| crystal | theory | d_min(Al–Ni), adsorbate Al to surface Ni [Å] | shortest aluminum-aluminum bond from adsorbate to surface [Å] | d_min(F–Al), adsorbate F to surface Al [Å] | Al–C bond length in the adsorbate [Å] | C–H bond length in the adsorbate [Å] | C-C bond length of the adsorbed species [Å] |
|---|---|---|---|---|---|---|---|
| Al(C2H5)F(ads) on NiAl(110) with Al/Ni termination | rev-vdW-DF2 | 2.46 | 2.75 | 1.93 | 1.96 | 1.10 | 1.53 |